DFT results

[r2SCAN+rVV10] Ba2Sn (Fm-3m), temperature: 300: lattice thermal conductivity along c at 300 K by the Boltzmann equation in r2SCAN = 2.60 W/(m K)
[r²SCAN] BeCr2SiB2 (Amm2): volume = 8.7 Å³ per atom
[r²SCAN] calcium nickel copper phosphide (CaNiCuP2) (I-4m2): density = 5.09 g/cm³, energy above competing phases = 5 meV/atom, cohesive energy = 4.28 eV/atom, states at Fermi level = 0.25 per eV per atom
[r2SCAN+rVV10] BP (boron phosphide) (R3m), (10-11)-oriented surface (remark: may be polar): surface energy = 2.22 J/m²
[r2SCAN+U] Cs5NiO6 (P1): volume = 24.9 Å³ per atom
[r²SCAN] Te3Se3 (R3): computed least direct gap = 1.29 eV [measured: Se0.5Te0.5 (alloy, P3121): optical gap = 0.75 eV (approximate, nominal composition, optical absorption)]
[r²SCAN] Hf2GaSbO8 (Immm): volume = 11.7 Å³ per atom
[at 0 K, r2SCAN+rVV10] SrCa3Sb4S8F4 (P1): largest clamped Pockels coefficient r = 30.30 pm/V, largest clamped n³r = 802.9 pm/V, clamped n³r over the permittivity along the field in the best direction = 41.63 pm/V
[G0W0 from r2SCAN] indium tin telluride (In2Sn2Te3) (R-3m), start: r²SCAN: lifetime of electrons at 2 eV by G0W0 = 13.2 fs, inelastic mean free path of electrons at 2 eV by G0W0 = 16.3 nm, lifetime of holes at 2 eV by G0W0 = 23.5 fs, inelastic mean free path of holes at 2 eV by G0W0 = 16.0 nm, inelastic mean free path of electrons at 5 eV by G0W0 = 2.2 nm
[r2SCAN+rVV10] Au2BaSiTe4 (I222), (010)-oriented surface: surface energy = 0.29 J/m²
[r²SCAN] Cs2In2O3 (P21/c): shear modulus = 20 GPa, Young's modulus = 52 GPa
[Boltzmann equation in PET-MAD, on a structure that the potential relaxed and DFT didn't] Al3AgSb2Te2 (P-4m2), temperature: 300: share of the lattice thermal conductivity that is tunnelling between modes at 300 K by the Boltzmann equation in a learned potential = 1.10 %, share of the heat-carrying phonons' scattering that is by four-phonon collisions at 300 K by the Boltzmann equation in a learned potential = 19.7 %, free path beyond which half of the heat is carried at 300 K by the Boltzmann equation in a learned potential = 42.2 nm, lattice thermal conductivity along a at 300 K by the Boltzmann equation in a learned potential = 5.68 W/(m K), lattice thermal conductivity along b at 300 K by the Boltzmann equation in a learned potential = 5.68 W/(m K), lattice thermal conductivity along c at 300 K by the Boltzmann equation in a learned potential = 2.74 W/(m K)